Computed values

When a random O atom in Ga-Zn-O in the amorphous phase (Ga:Zn at. ratio 2:1) (free of defects) is calculated with r2SCAN with half a core hole (remark: such values missed their lab check; a learned potential made the glass), the O K-edge centroid scatter (1σ, 64 sites) is 0.22 eV, the mean O K-edge absorption centroid energy of the 30 O atoms bonded to 2 Ga and 1 Zn (window 528–548 eV, broadening 1 eV, energy scale calibrated to the measured peak of ZnO) is 539.19 eV, the mean O K-edge absorption centroid energy of the 4 O atoms bonded to 2 Ga and 2 Zn (window 528–548 eV, broadening 1 eV, energy scale calibrated to the measured peak of ZnO) is 539.20 eV, the E_centroid (O K-edge XAS, 528–548 eV, 1 eV broadening, calibrated to expt. ZnO peak, avg. of the 18 sites bonded to 3 Ga) is 539.36 eV, the mean O K-edge absorption centroid energy of the 7 O atoms bonded to 1 Ga and 2 Zn (window 528–548 eV, broadening 1 eV, energy scale calibrated to the measured peak of ZnO) is 539.06 eV and the mean O K-edge absorption centroid energy of the 4 O atoms bonded to 1 Ga and 3 Zn (window 528–548 eV, broadening 1 eV, energy scale calibrated to the measured peak of ZnO) is 539.04 eV.

When a random O atom in amorphous In-Zn oxide (In:Zn = 1:1) (defect-free) is calculated with r2SCAN with half a core hole (remark: such values missed their lab check; a learned potential made the glass), the O K-edge centroid scatter (1σ, 56 sites) is 0.30 eV, the mean O K-edge absorption centroid energy of the 3 O atoms bonded to 2 In and 1 Zn (window 528–548 eV, broadening 1 eV, energy scale calibrated to the measured peak of ZnO) is 538.35 eV, the mean O K-edge absorption centroid energy of the 20 O atoms bonded to 2 In and 2 Zn (window 528–548 eV, broadening 1 eV, energy scale calibrated to the measured peak of ZnO) is 538.58 eV, the mean O K-edge absorption centroid energy of the 13 O atoms bonded to 3 In and 1 Zn (window 528–548 eV, broadening 1 eV, energy scale calibrated to the measured peak of ZnO) is 538.35 eV, the E_centroid (O K-edge XAS, 528–548 eV, 1 eV broadening, calibrated to expt. ZnO peak, avg. of the 6 sites bonded to 4 In) is 538.14 eV and the mean O K-edge absorption centroid energy of the 8 O atoms bonded to 1 In and 3 Zn (window 528–548 eV, broadening 1 eV, energy scale calibrated to the measured peak of ZnO) is 538.64 eV.